DFT results

AbA BcB CaC AbA homostructure of 4 WSe2 monolayers, sites lettered from the bottom, anions in capitals, doped by two symmetric gates, carriers at 300 K, atoms held fixed by r2SCAN+rVV10 (remark: not checked against measurements) → carrier fraction in layer 3 (counted from the bottom) at 1×10¹³ cm⁻² hole doping 0.44, carrier fraction in layer 4 (counted from the bottom) at 1×10¹³ cm⁻² hole doping 0.20, carrier fraction in layer 1 (counted from the bottom) at 0.3×10¹³ cm⁻² hole doping 0.05, carrier fraction in layer 2 (counted from the bottom) at 0.3×10¹³ cm⁻² hole doping 0.28, carrier fraction in layer 3 (counted from the bottom) at 0.3×10¹³ cm⁻² hole doping 0.48, carrier fraction in layer 4 (counted from the bottom) at 0.3×10¹³ cm⁻² hole doping 0.19